DFT results

Crystal	Space group	System	Theory	Remark	Ionization potential [eV]
ordered CdSe₀.₆Te₀.₄	R3m, no. 160	(010) slab, film thickness 8.8 Å	HISS	-	6.31
beryllium zinc selenide (BeZnSe₂)	-	thin (010)-oriented layer, t_film ≈ 8 Å, surface ∥ parent {110}_cubic	DFT-PBEsol	-	5.67
MgZn4S3Te2	R3m	(11-20) surface, 8.0 Å film	OFR2	-	5.64
Na2LiCoH6	Fm-3m	(110) surface, 7.4 Å film	SOGGA	-	4.28
NaMg2InSe4	I-42m	(100) surface, 15.6 Å film	HISS	-	6.45
LuHOSe	P21/m	(100) surface, 15.2 Å film	N12-SX	-	5.48
gallium aluminum selenide (GaAlSe₃)	-	Ge_Ga defect in a sheet, sublattice concentration 1/6	DFT (r2SCAN)	doubtful	5.34
barium zinc phosphide (BaZnP)	C2/m, no. 12	(110) slab, film thickness 11.7 Å	r²SCAN+SOC	-	2.67
In2ZrF6	C2/m	(010) surface, 15.5 Å film	DFT (LDA)	-	6.98
MgSO₄	I4̄, no. 82	(100) slab, film thickness 5.2 Å	MS-PBEl	-	8.23
rubidium silver chloride (RbAg₂Cl₃)	-	thin (010)-oriented layer, ~8 Å thick, indexed on the ordered crystal's axes, outermost Ag replaced by Na	DFT-PBEsol	-	5.45
YHOSe	P2₁/m, no. 11	(100) slab, film thickness 20.6 Å	DFT (r2SCAN)	-	5.42
InGa4PAs4	Imm2	(010) surface, 4.0 Å film	DFT-PBEsol	-	5.04
BiSeBr	P63mc	sheet, 1 layer	HSE06+D3	doubtful	7.04
U₂O₂Te	I4/mmm, no. 139	(101) slab, film thickness 3.7 Å	PBEsol+U	-	2.60
WMoS2Se2	P2/m	sheet, 2 layers	rVV10	-	4.74
magnesium zinc telluride (MgZn₂Te₃)	Cmc2₁, no. 36	(110) slab, film thickness 12.8 Å	BLYP	-	5.14
Sb₂OS₂	Cmc2₁, no. 36	(100) slab, film thickness 7.7 Å	HISS+SOC	doubtful: the cells may differ in a second way, such as a distortion that only some of them made, so their differences needn't come from the stated change	6.13
calcium titanium tungsten oxide (CaTi₂WO₈)	C2/m, no. 12	(100) slab, film thickness 3.5 Å	DFT (r2SCAN)	-	5.25
indium gallium arsenide (InGa₂As₃)	C222₁, no. 20	(110) slab, film thickness 11.0 Å	HISS	-	5.11
Li2Ba2ThS5	C2/m	(100) surface, 12.0 Å film	DFT (r2SCAN)	-	4.96
Ag₂GeS₃	Imm2, no. 44	(100) slab, film thickness 5.7 Å	DFT-PBEsol	-	5.33
BiSr₄Te₂Br	I4/mmm, no. 139	(100) slab, film thickness 13.2 Å	AM05	-	3.37
barium magnesium fluoride (BaMgF₄)	-	thin (010)-oriented layer, about 7 Å thick, with hydrogen in place of the outermost fluorine	DFT (r2SCAN)	-	5.74